an optimally tuned hybrid (PBE-based) gives aragonite (calcium carbonate) a theoretical excess of the least direct gap over the band gap, by the optimally tuned hybrid of 0.01 eV, a tuned share of exact exchange at short range of 36.7 % and a spread of the Wannier function that it's tuned on of 1.67 Å². an optimally tuned hybrid (PBE-based, with a spin-orbit correction) predicts that SnMgYLuO6 [P21, monoclinic] has a theoretical excess of the least direct gap over the band gap, by the optimally tuned hybrid of 0.00 eV.